Simulation summary

crystal; space group; system; functional; remark; result
Mo2TeS3; P3m1; -; derived from the RPA on the volume (on r2SCAN's orbitals); -; density (RPA) 5.91 g/cm^3
Au3Pd7; C2/m, no. 12; (510) facet; r²SCAN; -; work function φ 5.3 eV
Ge2KN3; Cmc2_1, no. 36; -; HSE; -; "calculated minimum direct band gap 3.25 eV; calculated Eg (with SOC) 3.25 eV"
FeMn3; Pmmm, no. 47; (102) facet; r²SCAN; -; surface energy σ 1.9 J/m^2
vacancy-ordered double perovskite Cs2TeCl6; Fm-3m; -; r2SCAN+rVV10; -; E_f -1.6 eV/atom
NaSrNiH6; F-43m; -; r²SCAN; the crystal is unstable; ΔE for H2 release -0.02 eV per molecule
AsF5; P63/mmc; (11-20) surface; r2SCAN+rVV10; -; surface energy σ 0.1 J/m^2
BeF6KY; P2_1/m, no. 11; -; r²SCAN; -; "G-modulus 27 GPa; modulus of elasticity 69 GPa"
sinhalite (AlBMgO4); -; -; r2SCAN+rVV10; -; bulk modulus B0 184 GPa
Ge3Se2Te; P-3m1, no. 164; -; r2SCAN+rVV10; -; "G-modulus 20 GPa; modulus of elasticity 50 GPa"
C2GaSnV4; P-6m2, no. 187; -; a learned potential, at 300 K with vibrations, on a structure that the potential relaxed and DFT didn't; -; volume at 300 K from a machine-learned potential including vibrational effects 12.69 Å³ per atom
O10Sc2Se3; P2_1/c, no. 14; (10-2) facet; r2SCAN+rVV10; -; surface energy σ 0.6 J/m^2